a bilayer of GaSe-type In2SSe (S-In-In-Se from the bottom) on InSe in AbbA CbbC stacking (bottom-up stacking notation, uppercase anions, strained into a commensurate 1×1 cell) was studied in rev-vdW-DF2 with spin-orbit coupling (remark: not checked against measurements), where its valence band maximum relative to the vacuum above (at 0.15 of the way from Γ to K) equals -5.752 eV, its share of the valence band maximum on layer 1 from the bottom equals 59 %, its share of the valence band maximum on layer 2 from the bottom equals 41 %, its conduction band minimum relative to the vacuum above (at Γ) equals -4.828 eV, its share of the conduction band minimum on layer 1 from the bottom equals 28 % and its share of the conduction band minimum on layer 2 from the bottom equals 72 %.

monolayer Si2SeTe in the SnS structure, Si and Se on top, Si and Te at the bottom (energy-minimized from a polar starting model) was studied in PBEsol (remark: not checked against measurements; another form is lower than the polar one), where its valence band maximum relative to the vacuum above equals -3.841 eV and its conduction band minimum relative to the vacuum above equals -3.674 eV.